Calculations on Ge2SiTa3W3 (space group P-6, hexagonal) with AM05 (remark: doubtful: it includes the strain energy of another functional's geometry) yield a ΔE_mix vs. P-62m TaWSi and P-62m TaWGe of 20.04 meV atom⁻¹.